First-principles data

Calculations on Nb4As3 [Cmcm] with r2SCAN yield a product of resistivity and electron mean free path along the least favourable axis of 26.3 ×10⁻¹⁶ Ω m².